DFT results

According to GGA-PBE, the (101) surface of Bi2O2Te in I4/mmm (7.6 Å film) has an electron affinity of 3.34 eV.
At the rev-vdW-DF2 level, a sheet of Ta2NiSe5 in Cmcm (2 layers) shows a density of states within about 0.2 eV of the Fermi level of 0.207 states/eV per atom.
At the r²SCAN level, a sheet of Ga3TeSe2 shows an ionization energy of 5.86 eV.
At the GGA-PBEsol level, a neutral As vacancy (site 5 of 5) in InAl5PAs5 in Cm (36-atom cell) (remark: doubtful: the moment doesn't fit the electron count, so bands are partly filled on this k-mesh) shows a net spin moment of the cell of 0.822 μB and a largest spin moment on one atom of 0.056 μB.
At the GGA-PBEsol level, the (11-20) face of hexagonal Ni2SbAs in P-6m2, hexagonal (d_slab = 9.4 Å) shows a work function of 4.76 eV.
At the PBEsol+D3(BJ) level, the (11-20) face of rhombohedral Hg5Se2Te3 in R3m, rhombohedral (d_slab = 9.2 Å) shows an electron affinity of 4.54 eV.
At the LDA level, the (100) surface of In2AlAs2Sb in Imm2 (4.3 Å film) shows an ionization energy of 5.27 eV.
According to GGA-PBE, a (010) slab of gallium(III) selenide (t ≈ 12 Å, outermost Se atoms replaced with S) has an ionization energy of 5.52 eV.